First-principles data

| Formula | Space group | Case | Method | Remark | Result |
|---|---|---|---|---|---|
| hexagonal lanthana | P-3m1 | Al interstitial (Al(i)) | DFT (r2SCAN) | - | Bader charge of the Al atom (defect charge +3) 2.54 e; Bader charge of the Al atom (defect charge +1) 1.45 e |
| (01-12) surface of α-AlF3 at its pentacoordinate site | - | top Al atom (originally bonded to 5 F) carrying 2 hfac (the surface has 2 F fewer), cell area 1.92 nm² | r2SCAN+rVV10 | a state may be metastable | Bader charge of the Al atom 2.66 e; total Bader charge of the ligands -1.77 e; outward displacement of the Al atom 0.30 Å; length of the Al atom's shortest bond to the surface 1.76 Å; number of the Al atom's remaining bonds to the surface 4 |
| Al on Ru's site in a stack of amorphous Al2O3 between Ru(0001) electrodes | - | interface 1, electrode-side interfacial plane, coordination 1 O + 9 Ru, 10.5×10^13 cm^-2 | LAK | one site in one model | Bader charge of the Al atom 2.14 e |
| fluorinated α-Al2O3(0001), with 15.3 F per nm² | - | top Al atom (originally bonded to 3 O and 3 F) carrying 1 hfac (the surface has 1 F fewer), 1.37 nm² cell | r2SCAN+rVV10 | a state may be metastable | Bader charge of the Al atom 2.61 e; total Bader charge of the ligands -0.87 e; outward displacement of the Al atom 0.05 Å; length of the Al atom's shortest bond to the surface 1.76 Å; number of the Al atom's remaining bonds to the surface 5 |
| Al_Ta substitution in the TaN(001)/amorphous HfO2/TaN(001) sandwich | - | interface 1, electrode-side interfacial plane, coordination 5 N + 1 O, 8.0×10^13 cm^-2 | hybrid DFT (HSE06) | one site in one model | Bader charge of the Al atom 2.49 e |
| polar orthorhombic zirconium dioxide | - | Al interstitial (Al(i)) | DFT (r2SCAN) | - | Bader charge of the Al atom (defect charge +3) 2.58 e; Bader charge of the Al atom (defect charge +1) 1.98 e; Bader charge of the Al atom (defect charge 0) 2.02 e; Bader charge of the Al atom (defect charge -1) 2.06 e |
| 4H-SiC | P63mc | interstitial Al | DFT (r2SCAN) | - | Bader charge of the Al atom (defect charge +3) 2.48 e; Bader charge of the Al atom (defect charge +1) 2.46 e |
| zincblende Ge0.5Si0.5 | F-43m | Al interstitial (Al(i)) | DFT (r2SCAN) | - | Bader charge of the Al atom (defect charge +1) 1.48 e |
| substitutional Al on the Ti site in the TiN(001)/m-ZrO2(010)/TiN(001) MIM stack, O-rich by 5.5 per nm² | - | 1.0 Å from the outermost atomic plane of the electrode at interface 1, coordinated by 5 N and 1 O, 9.2×10¹³ cm⁻² | LAK | one site in one model; the defect moves or rebonds away from this site | Bader charge of the Al atom 2.54 e |
| substitutional Al on the Ti site in the TiN(001)/m-HfO2(010)/TiN(001) MIM stack, O-rich by 7.5 per nm² | - | interface 1, electrode-side interfacial plane, coordination 5 N + 1 O, 9.4×10^13 cm^-2 | DFT (PBEsol) | one site in one model | Bader charge of the Al atom 2.46 e |
| clean mixed-dimer InP(001)-(2×4) surface | - | neutral Al atom on In's site, surface supercell of 2.77 nm² | r2SCAN+rVV10 | - | Bader charge of the Al atom (in the top atomic layer) 1.41 e; Bader charge of the Al atom (in the second atomic layer (a fourfold site next to one cation)) 2.00 e; Bader charge of the Al atom (in the second atomic layer (a fourfold site next to two cations)) 1.58 e; Bader charge of the Al atom (in the second atomic layer (a threefold site next to one cation)) 1.53 e; Bader charge of the Al atom (in the fourth atomic layer) 2.19 e; Bader charge of the Al atom (in the sixth atomic layer) 2.19 e |
| Al on Ru's site in a stack of amorphous HfO2 between Ru(0001) electrodes | - | interface 1, electrode-side interfacial plane, coordination 1 Hf + 9 Ru, 10.5×10^13 cm^-2 | hybrid DFT (HSE06) | one site in one model; run without spin | Bader charge of the Al atom 1.43 e |